Simulation summary

Au6ZnGe (I4/mmm); DFT (r2SCAN); absorption of a small sphere in water (400 to 700 nm): 17 μm²/μm³; absorption of a small sphere in water (700 to 1350 nm): 2.7 μm²/μm³
SrRu2C2 (No. 70); DFT (r2SCAN); states at the Fermi level per eV per atom of its element (Sr 4d): 0.12; states at the Fermi level per eV per atom of its element (Ru 4d): 0.25; states at the Fermi level per eV per atom of its element (C 2p): 0.090
CuSc7S5 (Cmcm); DFT (r2SCAN); plasma frequency: 2.76 eV; rms Fermi velocity: 3.09 ×10⁵ m/s; resistivity times mean free path: 21.5 ×10⁻¹⁶ Ω m²; lowest plasma frequency: 2.23 eV; highest plasma frequency: 3.27 eV; resistivity times mean free path along best axis: 15.8 ×10⁻¹⁶ Ω m²
AlTa6C3S6 (No. 12); DFT (r2SCAN); bulk modulus: 132 GPa
C12H13N3O2S (No. 2); r2SCAN+rVV10; electron density of states mass: 1.8 m_e; effective density of conduction states at 300 K: 6.3e+19 per cm³; distance to the next conduction band: 0.11 eV; hole mass: 4.0 m_e; hole density of states mass: 3.8 m_e; effective density of valence states at 300 K: 1.9e+20 per cm³
La2RhAg2 (No. 12); DFT (r2SCAN); reflectance (450 nm): 49 %; reflectance (550 nm): 47 %; reflectance (633 nm): 50 %; reflectance (650 nm): 51 %
C15H11Br2CuN2O (No. 2); hybrid DFT (HSE06); calculated least direct gap: 1.45 eV; calculated band gap with spin-orbit coupling: 1.43 eV
SrMnAl3 (No. 221); DFT (r2SCAN); volume: 21 Å³ per atom